DFT results

## NiFe2(PO4)2 (space group P21/c, no. 14)
r2SCAN+U results
electrons per atom (filled shells, Ni 3d): 8.2
band centre from the valence band top (filled shells, Ni 3d): -3.85 eV
electrons per atom (filled shells, Fe 3d): 6.2
band centre from the valence band top (filled shells, Fe 3d): -3.19 eV
electrons per atom (filled shells, P 3p): 1.0
band centre from the valence band top (filled shells, P 3p): -6.93 eV

## Na2Mn3Br6Cl2 (space group R-3m, no. 166)
r2SCAN+U+rVV10 shifted to the HSE06 gap results
onset of direct absorption at 1 per μm: 5.19 eV
calculated onset above band gap: 0.72 eV
onset of direct absorption at 10 per μm: 5.69 eV
direct absorption at 589 nm: 0.00 per μm
efficiency of an ideal solar cell 0.5 μm thick by direct absorption: 0.0 %